Simulation summary

Eu<sub>3</sub>Re<sub>2</sub>O<sub>10</sub> (C2/m) was studied in r²SCAN, where its average volume per atom equals 12.8 Å³/atom.

Within r2SCAN+rVV10, Ag2NpBr5 (P1) is found to have a site-projected magnetic moment of Np of 3.74 μ_B.

Within r2SCAN+U, Ag<sub>3</sub>CuF<sub>8</sub> (C222) is found to have an average volume per atom of 15.8 Å³/atom.

La2ScSi2 (P4/mbm) was studied in r²SCAN, where its ε′(633 nm) equals 5.2 and its ε<sub>2</sub> at 633 nm equals 21.

Within r²SCAN, LaYAg<sub>2</sub>As<sub>4</sub> (P4mm) is found to have an electric field gradient V<sub>zz</sub> at Ag of -0.54 ×10²¹ V/m² and a η<sub>Q</sub>(Ag) of 0.48.

SrRh2Zn2 (I4/mmm) was studied in r²SCAN, where its formation enthalpy equals -0.37 eV atom⁻¹.

ZrNi<sub>15</sub>Sb<sub>4</sub> (P4/mmm) was studied in r²SCAN, where its average volume per atom equals 12.6 Å³/atom.

CaNiIrGa<sub>2</sub> (I-4m2) was studied in r²SCAN, where its ε′(633 nm) equals -3.9 and its ε<sub>2</sub> at 633 nm equals 21.

Within r2SCAN+rVV10, WF<sub>6</sub> (Pnma) is found to have an avg. Bader charge (W) of 3.51 e and an avg. Bader charge (F) of -0.58 e.

Within r2SCAN+rVV10, C<sub>14</sub>H<sub>6</sub>CuN<sub>7</sub> (C222<sub>1</sub>) is found to have an average Bader volume of Cu of 12.4 Å3, an average Bader volume of C of 10.1 Å3, an average Bader volume of N of 21.1 Å3 and an average Bader volume of H of 6.6 Å3.

calcium ferrite-type CaAl<sub>2</sub>O<sub>4</sub> (Pnma) was studied in r²SCAN, where its effective mass of electrons along the crystallographic b axis equals 0.47 m₀, its electron m* (∥ c) equals 1.4 m₀ and its m<sub>e</sub>* along a equals 2.2 m₀.

Within r²SCAN, MoPd<sub>9</sub>Cu<sub>2</sub> (P4/mmm) is found to have a ratio of absorption cross-section to particle volume for a small sphere suspended in water at wavelengths of 400 to 700 nm of 12 μm²/μm³ and a ratio of absorption cross-section to particle volume for a small sphere suspended in water at wavelengths of 700 to 1350 nm of 3.0 μm²/μm³.

Y<sub>3</sub>ScTe<sub>6</sub> (R-3) was studied in HSE06, where its calculated bandgap energy equals 2.09 eV.

Within r²SCAN, Mg<sub>3</sub>Zr<sub>2</sub>NbN<sub>6</sub> (C2/m) is found to have a bulk modulus B of 200 GPa.

Zn<sub>2</sub>Fe(PO<sub>4</sub>)<sub>2</sub> (P-1) was studied in r2SCAN+U, where its spontaneous magnetization equals 0.30 T.

AgInTeS (I212121) was studied in r2SCAN+rVV10, where its Te 5s-band center vs. VBM (occupied states) equals -10.92 eV, its number of electrons in occupied 5p states per Te atom equals 4.5, its Te 5p-band center vs. VBM (occupied states) equals -2.32 eV, its number of electrons in occupied 3p states per S atom equals 4.8 and its S 3p-band center vs. VBM (occupied states) equals -3.13 eV.

Within r2SCAN+rVV10, C<sub>11</sub>H<sub>16</sub>ClN<sub>3</sub>O<sub>6</sub>S<sub>2</sub> (P-1) is found to have a m<sub>e</sub>* along a of 16 m₀ and a conduction-band effective mass 2° off the ac-plane normal of 46 m₀.

Within r²SCAN, ScFeOs (Imma) is found to have a ρλ product along the least favorable axis of 18.8 ×10⁻¹⁶ Ω m² and a spin polarization P of the electric current of -2 %.

Within r2SCAN+rVV10, Np<sub>3</sub>O<sub>8</sub>F<sub>2</sub> (P-1) is found to have an in-plane m<sub>e</sub>* of 6.8 m₀, a DOS effective mass m<sub>d</sub>* of the conduction band of 11 m₀, an effective DOS N<sub>c</sub> (T = 300 K) of 9.1e+20 cm^-3, a CB1–CB2 separation within the CBM spin channel of 0.00 eV, a separation between the spin-up and spin-down conduction band minima of 0.29 eV and a DOS effective mass m*<sub>DOS</sub> (holes) of 38 m₀.

BaSrSi<sub>4</sub> (Pnma) was studied in r2SCAN shifted to the HSE06 gap, where its refractive index for 589 nm light polarised parallel to the a-axis equals 3.96, its refractive index n<sub>b</sub> at 589 nm equals 4.62 and its real part of the refractive index for E ∥ c at 589 nm equals 4.58.

SrZn6Ga2 (P4/mmm) was studied in r²SCAN, where its ε<sub>2</sub>^inter(0.5 eV) equals 32, its ε<sub>2</sub>^inter(0.75 eV) equals 40, its ε<sub>2</sub>^inter(1 eV) equals 36, its ε<sub>2</sub>^inter(1.25 eV) equals 31, its ε<sub>2</sub>^inter(1.5 eV) equals 29 and its ε<sub>2</sub>^inter(2 eV) equals 35.

Within r2SCAN+rVV10, Ba<sub>11</sub>InAs<sub>9</sub> (Iba2) is found to have an electric field gradient V<sub>zz</sub> at In of -3.38 ×10²¹ V/m², a η<sub>Q</sub>(In) of 0.50, a magnitude of the In quadrupole coupling constant of 63.0 MHz and a position of the highest-frequency peak in the indium NQR spectrum of 10.3 MHz.

Within r2SCAN+U, Ni3Fe2V(PO4)6 (R3) is found to have a ρλ product along the least favorable axis of 299 ×10⁻¹⁶ Ω m² and a spin polarization P of the electric current of 100 %.

K2SiS3 (P-1) was studied in r2SCAN+rVV10, where its electric field gradient V<sub>zz</sub> at Si equals -3.58 ×10²¹ V/m² and its η<sub>Q</sub>(Si) equals 0.76.